Crystal; Symmetry; System; Functional; Remark; Result
La3Ni4Si4 (114) surface; Immm; outermost layer Si, subsurface Si and LaNi; r2SCAN; -; work function 3.3 eV
Li2MgBr4; Cmmm; (010) surface, ending in half a plane of MgBr2 over Br, from the bulk band edges; HSE06; -; electron affinity 1.9 eV
Na2S2O6·2H2O (010) surface; Pnma; outermost layer H, subsurface H (out of NaH), O, Na (out of NaH) and 2 O, from the bulk band edges; HSE06; -; ionization potential 6.3 eV
ErSCl; Pmmn; -; HSE06; 4f levels left out; calculated layer band gap 4.05 eV
Ca6HfO8; Fm-3m; interstitial Hf; r2SCAN with HSE06 band edges; further charges may be stable; "unpaired electrons (charge +4) 0.00; unpaired electrons (charge +3) 1; unpaired electrons (charge +1) 3; unpaired electrons (charge -1) 1; unpaired electrons (charge -2) 0.00"
KNaNdTaO5; P4/nmm; Zr replacing Nd (Zr_Nd); r2SCAN with HSE06 band edges; "further charges may be stable; 4f levels left out"; "transition level above valence band (+1/0) 4.03 eV; transition level below conduction band (+1/0) 0.94 eV"
pyrite-type SiN2; -; O replacing N (O_N); r2SCAN with HSE06 band edges; -; "unpaired electrons (charge +1) 0.00; unpaired electrons (charge 0) 1; unpaired electrons (charge -1) 0.00"
AlPAs (As content 50.8%); F-43m; chemically disordered alloy; HSE06; -; calculated band gap 2.1 eV
rhombohedral YOF; -; diffusion of interstitial N, 3- charge state; HSE06; "In r2SCAN a form with the displaced host atom further from the guest, or the host further rearranged, lies up to 0.5 eV below the lowest compact form; In r2SCAN the search met a form with two or more host atoms on other elements' sites, 1.3 eV under the path's top; this method missed its lab check"; migration barrier (within the (0 0 1) plane) 2.34 eV
Ca5Au3; I4/mcm; neutral vacancy on the Au sublattice (V_Au), site 8h at 0.37 0.87 0, Au-rich; r2SCAN; -; unrelaxed formation energy 2.12 eV
CaLaBiFeO6 (010) surface; Pc; outermost layer O, subsurface O and CaO; r2SCAN; -; surface energy 0.5 J/m2
Sr2Ni2Zn; R-3m; -; r2SCAN+rVV10; -; "layer thickness between outermost nuclei 4.80 Å; layer strain when freed 0.5 %; layer spacing in the crystal 8.97 Å; shortest contact between layers 4.06 Å"
anatase (TiO2); -; F–N complex (F_O–N_O); HSE06; "F_O–N_O(+6) has rearranged away from the named sites; F_O–N_O(+6) may not be converged"; net spin moment (charge +6) 0 μB
ScRh4In3 (101) surface; I4/mmm; outermost layer half a plane of Rh, subsurface In, Rh and Sc; r2SCAN; -; work function 4.3 eV
YNiSi2 (001) surface; Cmcm; outermost layer YNiSi2, subsurface YNiSi2; r2SCAN; -; surface energy 1.5 J/m2
AgSbF6; Ia-3; Sb interstitial (Sb_i); HSE06; -; "transition level above valence band (+3/+1) 0.70 eV; transition level below conduction band (+3/+1) 3.04 eV"